First-principles data

## NdCu9Sn4 in I4/mcm
r²SCAN results
crystal density: 8.76 g/cm3
energy relative to the most stable decomposition products: 0 meV atom⁻¹
density of states at the Fermi energy: 0.22 per eV per atom

## Ca2Pt6Ge in C2/m, beryllium in an interstitial position
r²SCAN results
binding energy of a single interstitial Be atom: -0.27 eV
partial atomic volume of a single added Be atom: 6.2 Å^3
change in total magnetization of the cell upon insertion of one Be atom: 0.00 Bohr magnetons

## Ta8Ag in I4/mmm
r²SCAN results
formation energy from the elements: 0.08 eV atom⁻¹

## orthorhombic Y2TiO5 in Pnma
r²SCAN results
crystal density: 4.74 g/cm3
energy relative to the most stable decomposition products: -20 meV atom⁻¹
atomization energy per atom: 7.13 eV atom⁻¹

## langasite-type Sr3Al3NbSi2O14
HSE06 results
magnetic moment per atom: 0.00 μB per atom

## BeP2 in C2/c, (110) surface
r²SCAN results
surface formation energy: 1.11 J m-2

## YHf4N6 in Cmcm
r²SCAN results
atomic volume: 12.4 Å^3/atom

## Sr6In2O in Fm-3m
r²SCAN results
crystal density: 4.24 g/cm3
energy relative to the most stable decomposition products: 54 meV atom⁻¹
atomization energy per atom: 2.96 eV atom⁻¹
density of states at the Fermi energy: 0.70 per eV per atom

## Ba2Ca4Co6I3 in P-6m2, (0001) surface
RPBE results
energy of hydrogen adsorption with the revised Perdew–Burke–Ernzerhof (RPBE) functional: -0.34 eV
energy of sulfur adsorption with the revised Perdew–Burke–Ernzerhof (RPBE) functional: -1.513 eV
hydrogen adsorption energy minus sulfur adsorption energy calculated with the RPBE functional: 1.17 eV

## GaZr4N3 in P6_3/mmc
r²SCAN results
shear modulus of elasticity: 120 GPa
E: 298 GPa

## Rh2Pt5(31-1) surface in C2/m
r²SCAN results
DFT-r2SCAN adsorption energy of atomic hydrogen: -0.595 eV
adsorption energy of CO calculated with the r²SCAN functional: -2.08 eV
r²SCAN adsorption energy difference ΔE_H − ΔE_CO: 1.48 eV

## alpha-ZnP2 in P43212
HSE06 results
magnetic moment per atom: 0.00 μB per atom